4H-silicon carbide, pair made of a native carbon interstitial and substitutional phosphorus on the silicon site, 4H polytype, charge 0, spin 1/2, on the hexagonal site of Si, about Cs symmetry, nucleus: C with 4 Si at 1.85 to 1.91 Å, 2.67 Å from the atom with the most spin, mean of 2 alike by HSE -> isotropic HFCC for ¹³C 20.6 MHz, dipolar ¹³C hyperfine coupling constant T (A∥ = a_iso + 2T) 2.34 MHz, Voronoi atomic spin population ρ 0.021 electrons, s-projected spin magnetization within the atom's PAW sphere 0.004 electrons, N_p↑ − N_p↓ in the atom's PAW sphere 0.011 electrons
carbon (space group Fd-3m, cubic), substitutional chlorine dopant, charge +1, spin 1, about C2v symmetry, nucleus: C with 4 C at 1.48 to 1.56 Å, 1.48 Å from the atom with the most spin, mean of 4 alike by PBEsol on HSE06 geometries -> isotropic HFCC for ¹³C -5.40 MHz, dipolar ¹³C hyperfine coupling constant T (A∥ = a_iso + 2T) 0.60 MHz, Voronoi atomic spin population ρ 0.004 electrons